Computed values

Compound; Symmetry; System; Functional; Remark; Result
alpha-Al2O3; -; carbon–gallium defect pair (C_O–Ga_Al), charge +1, spin 1/2, about C1 symmetry, nucleus: O with 4 Al at 1.85 to 2.17 Å, 2.5 Å from the atom with the most spin; HSE; this charge is never the stable one; "oxygen-17 hyperfine interaction tensor eigenvalue closest to zero -18.0 MHz; ¹⁷O A-tensor eigenvalue of intermediate magnitude -18.1 MHz; ¹⁷O principal hyperfine coupling constant (largest in magnitude) -47.3 MHz; A_iso^core(¹⁷O) 7.50 MHz"
zinc-blende Si0.5Ge0.5; -; vacancy–oxygen defect pair (V_Ge–O_i), an ordered alloy, charge 0, C2v symmetry, local vibrational mode: the 2nd highest of 5, mostly of atoms other than the defect's O; HSE06 at r2SCAN's lattice; -; harmonic wavenumber for a supercell of 64 lattice sites with single-k-point sampling 545 cm-1
zinc-blende GaSb; F-43m; Hf on Ga's site, charge +1, no free-carrier scattering, 1e20 defects/cm³; PBEsol (partly with r2SCAN force constants) + T-matrix and Boltzmann transport; "the same calculation in r2SCAN missed its lab check on dopants that give free carriers; the defect's scattering is probably a little low; the host's gap nearly or wholly closes in this functional"; "avg. phonon-defect relaxation rate 1/τ_def (f = 0.5 THz) 0.56 ns⁻¹; avg. phonon-defect relaxation rate 1/τ_def (f = 1 THz) 41 ns⁻¹; avg. phonon-defect relaxation rate 1/τ_def (f = 1.5 THz) 92 ns⁻¹; avg. phonon-defect relaxation rate 1/τ_def (f = 2 THz) 59 ns⁻¹; avg. phonon-defect relaxation rate 1/τ_def (f = 3 THz) 12 ns⁻¹"
monoclinic HfO2; P21/c; In on Hf's site next to interstitial H, net spin 1 μB at charge -1 and 0 μB at charge -2, in a metastable form at charge -1; r2SCAN + one-dimensional multiphonon theory with HSE06 coupling; "one charge is never the lowest (negative U); the pair isn't bound at some charges; the host also self-traps holes; from an extrapolated curve; other routes probably dominate; near or past the s-wave limit, so it only shows fast capture; depends on where the coupling is taken; such values missed their lab check badly, and real capture can be far faster"; direct multiphonon hole capture cross-section at 300 K, charge state -2 8.2e-14 cm²